Computed values

compound	system	functional	remark	initial-state O 1s binding-energy shift (relative to its element's mean in the defect-free film) [eV]	initial-state O 1s binding-energy shift (relative to the same atom without the defect) [eV]
amorphous In-Ga-Zn oxide (In:Ga:Zn = 2:3:1)	O atom (bonded to 1 In and 2 Ga; 3.24 Å from the defect) at an O vacancy (charge 0; the missing O was bonded to 2 Ga and 1 Zn; nearest metals Ga at 1.6 Å, Ga at 1.7 Å, Zn at 2.7 Å, Ga at 3.4 Å and Zn at 3.5 Å)	r2SCAN	not checked against measurements; a learned potential made the glass; with the core hole its sign may differ	-0.37	-0.14
amorphous In-Zn-O with In:Zn = 2:1	O atom (of a hydroxyl; neighbours Zn at 1.91 Å (which has 4 O), In at 2.29 Å (6 O); H at 0.974 Å; 0.97 Å from the defect) at an O vacancy holding two H (charge +2; as one H on metal and a hydroxyl; the missing O was bonded to 4 In; nearest metals In at 2.1 Å, In at 2.3 Å, In at 2.3 Å, In at 2.7 Å and Zn at 3.7 Å)	r2SCAN	not checked against measurements; a learned potential made the glass; without the cell's charged background, about 0.2 eV higher per unit of positive charge; with the core hole its sign may differ	0.43	0.72
amorphous Ga-Zn oxide (Ga:Zn = 5:1)	O atom (bonded to 2 Ga; 3.73 Å from the defect) at interstitial H (charge -1; as a hydroxyl; nearest metals Ga at 2.4 Å, Ga at 2.5 Å, Ga at 2.8 Å, Ga at 3.0 Å and Ga at 3.2 Å)	r2SCAN	not checked against measurements; a learned potential made the glass; metals trap two of the electrons; includes a lasting rearrangement of the glass; without the cell's charged background, about 0.2 eV higher per unit of positive charge; with the core hole its sign may differ	-0.50	0.09
non-crystalline InGaZnO₄ formed by cooling at 3 kelvin per picosecond	O atom (bonded to 3 In and 1 Zn; 2.98 Å from the defect) at an O vacancy with one H 2.9 Å away (charge -1; as H on metal; the missing O was bonded to 3 In; the metals nearest to the vacant site are In at 1.9 Å, In at 1.9 Å, In at 2.0 Å, Zn at 2.9 Å and Ga at 3.5 Å)	r2SCAN	not checked against measurements; a learned potential made the glass; metals trap two of the electrons, and in HSE06 such forms are almost never as stable as charge +1; includes a lasting rearrangement of the glass; without the cell's charged background, about 0.2 eV higher per unit of positive charge; with the core hole its sign may differ	0.29	-0.26
amorphous Ga-Zn oxide (Ga:Zn = 1:5)	O atom (bonded to 1 Ga and 3 Zn; 3.99 Å from the defect) at an O vacancy (charge 0; the missing O was bonded to 1 Ga and 3 Zn; nearest metals Ga at 1.5 Å, Zn at 1.6 Å, Zn at 2.7 Å, Zn at 2.8 Å and Zn at 3.1 Å)	r2SCAN	not checked against measurements; a learned potential made the glass; with the core hole its sign may differ	-0.29	-0.15
amorphous In-Ga-O with In:Ga = 2:1	O atom (bonded to 2 In and 1 Ga; to 3 In and 1 Ga without the defect; 2.52 Å from the defect) at interstitial H (charge -1; as a hydroxyl; nearest metals In at 2.4 Å, In at 2.5 Å, In at 2.5 Å, In at 2.6 Å and Ga at 3.0 Å)	r2SCAN	not checked against measurements; a learned potential made the glass; metals trap two of the electrons, and in HSE06 such forms are almost never as stable as charge +1; includes a lasting rearrangement of the glass; without the cell's charged background, about 0.2 eV higher per unit of positive charge; with the core hole its sign may differ	-0.31	-0.25
non-crystalline In–Ga–Zn oxide with [In]:[Ga]:[Zn] = 2:1:2	O atom (bonded to 3 In and 1 Ga; 2.83 Å from the defect) at an O vacancy (charge +2; the missing O was bonded to 2 In, 1 Ga and 1 Zn; nearest metals Ga at 1.6 Å, Zn at 2.1 Å, In at 2.6 Å, In at 2.8 Å and Zn at 3.4 Å)	r2SCAN	not checked against measurements; a learned potential made the glass; without the cell's charged background, about 0.2 eV higher per unit of positive charge; with the core hole its sign may differ	0.00	0.21
amorphous In-Zn-O with In:Zn = 1:2	O atom (bonded to 1 In and 3 Zn; 3.62 Å from the defect) at an O vacancy holding one H (charge -1; as H on metal; the missing O was bonded to 2 In and 2 Zn; nearest metals In at 1.9 Å, Zn at 2.1 Å, Zn at 2.1 Å, In at 2.2 Å and Zn at 3.5 Å)	r2SCAN	not checked against measurements; a learned potential made the glass; it may ionize in a larger cell; metals trap two of the electrons, and in HSE06 such forms are almost never as stable as charge +1; without the cell's charged background, about 0.2 eV higher per unit of positive charge; with the core hole its sign may differ	0.38	0.02
amorphous In-Ga-Zn oxide (In:Ga:Zn = 1:3:6)	O atom (bonded to 1 Ga and 2 Zn; 3.26 Å from the defect) at an O vacancy holding two H (charge 0; as two H on metals; the missing O was bonded to 4 Zn; nearest metals Zn at 1.8 Å, Zn at 2.1 Å, Zn at 2.4 Å, Zn at 2.8 Å and Ga at 3.4 Å)	r2SCAN	not checked against measurements; a learned potential made the glass; with the core hole its sign may differ	0.09	-0.08
amorphous In-Ga-O with In:Ga = 1:1	O atom (bonded to 1 In and 2 Ga; 2.65 Å from the defect) at interstitial H (charge +1; as a hydroxyl; nearest metals In at 2.5 Å, Ga at 2.5 Å, Ga at 2.7 Å, Ga at 3.1 Å and Ga at 3.1 Å)	r2SCAN	not checked against measurements; a learned potential made the glass; includes a lasting rearrangement of the glass; without the cell's charged background, about 0.2 eV higher per unit of positive charge; with the core hole its sign may differ	0.25	0.01
a-Ga₂O₃	O atom (neighbours Ga at 1.78 Å (which has 4 O), Ga at 1.82 Å (4 O); 2.41 Å from the defect) at interstitial H (charge -1; as H on metal; nearest metals Ga at 1.6 Å, Ga at 1.8 Å, Ga at 2.8 Å, Ga at 2.9 Å and Ga at 3.0 Å)	r2SCAN	not checked against measurements; a learned potential made the glass; usually not the lowest form at this charge; without the cell's charged background, about 0.2 eV higher per unit of positive charge; with the core hole its sign may differ	-0.93	-1.18
amorphous In-Zn oxide (In:Zn = 1:3)	O atom (bonded to 3 In and 1 Zn; 2.50 Å from the defect) at an O vacancy holding two H (charge +2; as one H on metal and a hydroxyl; the missing O was bonded to 1 In and 3 Zn; nearest metals In at 1.9 Å, Zn at 2.2 Å, Zn at 2.2 Å, Zn at 2.3 Å and In at 3.3 Å)	r2SCAN	not checked against measurements; a learned potential made the glass; without the cell's charged background, about 0.2 eV higher per unit of positive charge; with the core hole its sign may differ	0.23	0.30
amorphous Ga-Zn-O with Ga:Zn = 1:1	O atom (bonded to 2 Ga and 1 Zn; 3.06 Å from the defect) at an O vacancy with one H 2.2 Å away (charge -1; as H on metal; the missing O was bonded to 1 Ga and 3 Zn; the metals nearest to the vacant site are Ga at 1.5 Å, Zn at 1.7 Å, Zn at 1.8 Å, Zn at 2.0 Å and Ga at 3.3 Å)	r2SCAN	not checked against measurements; a learned potential made the glass; metals trap two of the electrons; without the cell's charged background, about 0.2 eV higher per unit of positive charge; with the core hole its sign may differ	-0.12	-0.27
non-crystalline In–Ga–Zn oxide with [In]:[Ga]:[Zn] = 5:1:6	O atom (bonded to 3 In and 2 Zn; to 3 In and 1 Zn without the defect; 2.42 Å from the defect) at an O vacancy with one H 2.7 Å away (charge -1; as H on metal; the missing O was bonded to 1 In and 3 Zn; the metals nearest to the vacant site are Zn at 1.6 Å, Zn at 1.8 Å, In at 2.0 Å, Zn at 2.2 Å and Zn at 3.1 Å)	r2SCAN	not checked against measurements; a learned potential made the glass; it may ionize in a larger cell; metals trap two of the electrons, and in HSE06 such forms are almost never as stable as charge +1; without the cell's charged background, about 0.2 eV higher per unit of positive charge; with the core hole its sign may differ	0.05	0.19
amorphous In-Ga-Zn oxide (In:Ga:Zn = 3:2:1)	O atom (bonded to 1 In, 2 Ga and 1 Zn; 3.33 Å from the defect) at interstitial H (charge +1; as a hydroxyl; nearest metals Ga at 2.4 Å, Zn at 2.5 Å, Ga at 2.8 Å, Zn at 2.9 Å and Ga at 3.1 Å)	r2SCAN	not checked against measurements; a learned potential made the glass; without the cell's charged background, about 0.2 eV higher per unit of positive charge; with the core hole its sign may differ	0.26	0.18
non-crystalline In–Ga–Zn oxide with [In]:[Ga]:[Zn] = 1:2:1	O atom (neighbours Ga at 1.79 Å (which has 3 O), Ga at 1.87 Å (4 O), Zn at 2.01 Å (4 O); 3.62 Å from the defect) at an O vacancy (charge +2; the missing O was bonded to 1 In, 1 Ga and 1 Zn; nearest metals In at 2.1 Å, Zn at 2.3 Å, Ga at 2.6 Å, Ga at 3.7 Å and Ga at 3.9 Å)	r2SCAN	not checked against measurements; a learned potential made the glass; without the cell's charged background, about 0.2 eV higher per unit of positive charge; with the core hole its sign may differ	0.58	0.82
amorphous Ga-Zn-O with Ga:Zn = 1:2	O atom (bonded to 2 Ga and 2 Zn; 3.10 Å from the defect) at interstitial H (charge -1; as a hydroxyl; nearest metals Zn at 2.5 Å, Zn at 2.6 Å, Ga at 2.7 Å, Zn at 2.7 Å and Ga at 2.7 Å)	r2SCAN	not checked against measurements; a learned potential made the glass; metals trap two of the electrons, and in HSE06 such forms are almost never as stable as charge +1; includes a lasting rearrangement of the glass; without the cell's charged background, about 0.2 eV higher per unit of positive charge; with the core hole its sign may differ	0.42	-0.09
amorphous In-Ga-Zn oxide (In:Ga:Zn = 2:1:3)	O atom (bonded to 3 In and 1 Zn; 2.69 Å from the defect) at an O vacancy holding two H (charge +2; as one H on metal and a hydroxyl; the missing O was bonded to 4 In; nearest metals In at 2.2 Å, In at 2.2 Å, In at 2.5 Å, Zn at 3.0 Å and In at 3.1 Å)	r2SCAN	not checked against measurements; a learned potential made the glass; includes a lasting rearrangement of the glass; without the cell's charged background, about 0.2 eV higher per unit of positive charge; with the core hole its sign may differ	0.63	0.44
non-crystalline In–Ga–Zn oxide with [In]:[Ga]:[Zn] = 3:1:1	O atom (bonded to 3 In and 1 Ga; to 2 In and 1 Ga without the defect; 3.06 Å from the defect) at an O vacancy (charge 0; the missing O was bonded to 2 In, 1 Ga and 1 Zn; nearest metals Ga at 1.4 Å, In at 2.0 Å, In at 2.2 Å, Zn at 2.6 Å and Ga at 3.2 Å)	r2SCAN	not checked against measurements; a learned potential made the glass; it may ionize in a larger cell; with the core hole its sign may differ	0.23	-0.30
amorphous In-Ga-O with In:Ga = 1:5	O atom (bonded to 2 In and 2 Ga; 3.71 Å from the defect) at interstitial H (charge -1; as H on metal; nearest metals Ga at 1.5 Å, In at 2.2 Å, Ga at 2.7 Å, Ga at 3.1 Å and Ga at 3.2 Å)	r2SCAN	not checked against measurements; a learned potential made the glass; usually not the lowest form at this charge; without the cell's charged background, about 0.2 eV higher per unit of positive charge; with the core hole its sign may differ	0.66	0.03
non-crystalline In–Ga–Zn oxide with [In]:[Ga]:[Zn] = 1:3:2	O atom (bonded to 3 Ga; 3.16 Å from the defect) at an O vacancy with one H 2.2 Å away (charge -1; as H on metal; the missing O was bonded to 3 Ga; the metals nearest to the vacant site are Ga at 1.6 Å, Ga at 1.6 Å, Ga at 2.5 Å, Ga at 3.2 Å and Ga at 3.3 Å)	r2SCAN	not checked against measurements; a learned potential made the glass; metals trap two of the electrons, and in HSE06 such forms are almost never as stable as charge +1; without the cell's charged background, about 0.2 eV higher per unit of positive charge; with the core hole its sign may differ	-0.22	-0.34
amorphous In-Ga oxide (In:Ga = 3:1)	O atom (of a hydroxyl; neighbours In at 2.21 Å (which has 5 O), In at 2.22 Å (4 O); H at 0.987 Å; 0.99 Å from the defect) at interstitial H (charge -1; as a hydroxyl; nearest metals In at 2.5 Å, In at 2.6 Å, In at 2.8 Å, In at 3.0 Å and In at 3.3 Å)	r2SCAN	not checked against measurements; a learned potential made the glass; it may ionize in a larger cell; metals trap two of the electrons, and in HSE06 such forms are almost never as stable as charge +1; without the cell's charged background, about 0.2 eV higher per unit of positive charge; with the core hole its sign may differ	0.85	1.24
non-crystalline In–Ga–Zn oxide with [In]:[Ga]:[Zn] = 1:4:1	O atom (neighbours Ga at 1.88 Å (which has 4 O), Ga at 1.90 Å (4 O), Ga at 1.95 Å (2 O); 3.16 Å from the defect) at an O vacancy holding one H (charge -1; as H on metal; the missing O was bonded to 3 Ga; nearest metals Ga at 1.5 Å, Ga at 2.1 Å, Ga at 2.4 Å, Ga at 3.7 Å and Ga at 3.8 Å)	r2SCAN	not checked against measurements; a learned potential made the glass; metals trap two of the electrons, and in HSE06 such forms are almost never as stable as charge +1; without the cell's charged background, about 0.2 eV higher per unit of positive charge; with the core hole its sign may differ	0.30	0.69
amorphous In-Zn-O with In:Zn = 1:5	O atom (bonded to 1 In and 3 Zn; 3.45 Å from the defect) at an O vacancy (charge 0; the missing O was bonded to 1 In and 3 Zn; nearest metals Zn at 1.6 Å, Zn at 2.1 Å, Zn at 2.3 Å, In at 2.6 Å and Zn at 3.3 Å)	r2SCAN	not checked against measurements; a learned potential made the glass; with the core hole its sign may differ	0.58	0.07